At the DFT (PBEsol) level, neutral Li_i in Ca6 O8 Pt1 (Fm-3m) (calculated in a cell of 30 atoms) (remark: doubtful) shows a calculated widest band gap in the vicinity of the Fermi level of 1.375 eV and a calculated electronic gap between occupied and empty levels of 0.131 eV.

According to MGGAC, O_Cl (site 3 of 3) in Cl3 N3 Ti1 (P-1) (O doping level: 16.7%) has a calculated widest band gap in the vicinity of the Fermi level of 1.930 eV and a calculated electronic gap between occupied and empty levels of 0.500 eV.

According to HSE06 hybrid DFT, Ca1 Ge1 Te2 (R-3m) has a calculated widest band gap in the vicinity of the Fermi level of 2.085 eV and a calculated electronic gap between occupied and empty levels of 2.085 eV.

At the HSE06 hybrid DFT level, Zn_Al in Al1 O8 Sc1 Ta2 (P2/m) (1 of 4 replaced) (remark: doubtful: the moment doesn't fit the electron count, so bands are partly filled on this k-mesh) shows a calculated widest band gap in the vicinity of the Fermi level of 3.639 eV, a calculated electronic gap between occupied and empty levels of 0.000 eV, a total spin moment per cell of 0.501 Bohr magnetons and a largest local magnetic moment (spin contribution) of 0.040 Bohr magnetons.